Simulation summary

CsCl-type CaHg [Pm-3m] by PBE → density of states within about 0.2 eV of the Fermi level 0.596 states/eV per atom, mean Fermi velocity 7.556 10⁵ m/s, shear modulus (Hill average) 20.05 GPa, Young's modulus (Hill average) 50.77 GPa, elastic constant C11 54.45 GPa, elastic constant C12 27.09 GPa
NaHg2 [Fd-3m] by PBE → density of states within about 0.2 eV of the Fermi level 0.357 states/eV per atom
shandite-type Pb2Rh3Se2 by r2SCAN → density of states within about 0.2 eV of the Fermi level 0.439 states/eV per atom
trigonal MoTaSe3Te [P3m1] by MS2 → density of states within about 0.2 eV of the Fermi level 0.587 states/eV per atom
rhombohedral TiZrGe2 [R-3m], [0001] axis strained uniaxially by +1.6% by revTPSS → density of states within about 0.2 eV of the Fermi level 0.281 states/eV per atom, mean Fermi velocity 3.860 10⁵ m/s
hexagonal SnMgLi2Y2 [P-6m2] by PBE → density of states within about 0.2 eV of the Fermi level 0.928 states/eV per atom, shear modulus (Hill average) 25.69 GPa, Young's modulus (Hill average) 64.07 GPa, Poisson's ratio (Hill average) 0.247, longitudinal speed of sound in a polycrystal 4.490 km/s, transverse speed of sound in a polycrystal 2.603 km/s
hexagonal Nb2CGe [P63/mmc], same cell size and shape as Nb2CIn by WC → density of states within about 0.2 eV of the Fermi level 0.534 states/eV per atom
AuBiSSe [R3m] by PBE+D3(BJ) → density of states within about 0.2 eV of the Fermi level 0.256 states/eV per atom, mean Fermi velocity 4.140 10⁵ m/s
tetragonal Bi3Mg2Ba3 [P-4m2], under 1.5 GPa pressure by PBE (remark: doubtful: the average over energy may be far from the value at the Fermi level itself, and can even change the other way) → density of states within about 0.2 eV of the Fermi level 0.376 states/eV per atom
tetragonal NbHfO4 [P-4m2], [110] axis strained uniaxially by -3.6% by revTPSS → density of states within about 0.2 eV of the Fermi level 0.633 states/eV per atom
TaWN2 [Pmm2], -1.5% biaxial strain in the (100) plane by r2SCAN → density of states within about 0.2 eV of the Fermi level 0.380 states/eV per atom, mean Fermi velocity 5.426 10⁵ m/s
tetragonal PdPt2Fe6Mn [P4mm] by PBE → density of states within about 0.2 eV of the Fermi level 0.850 states/eV per atom, spin polarisation near the Fermi level -12.35 %, largest spin moment on one atom 2.909 μB
V3W [Fm-3m] by r2SCAN → density of states within about 0.2 eV of the Fermi level 1.341 states/eV per atom, mean Fermi velocity 4.443 10⁵ m/s
rhombohedral WHf4C5 [R-3m], ε_biax = -0.5% in the (0001) plane by PBEsol → density of states within about 0.2 eV of the Fermi level 0.199 states/eV per atom, energy relative to the unstrained cell 0.969 meV/atom, mean in-plane stress, positive in tension -2.863 GPa
orthorhombic W3ZrSi4 [Pmm2], [010] axis strained uniaxially by +1% by SCAN → density of states within about 0.2 eV of the Fermi level 0.425 states/eV per atom
orthorhombic GaAlCu6 [Pmm2], under 5 GPa pressure by PBE+D3 → density of states within about 0.2 eV of the Fermi level 0.303 states/eV per atom